First-principles data

Formula  Space group  Functional  Lowest zone-centre optic mode frequency (negative when imaginary) [cm-1]
Al5AsSb4  Cm  r²SCAN  64.23
Al₅RuTi₂  Cmmm  PET-MAD-S 1.6 (machine-learned potential)  113.6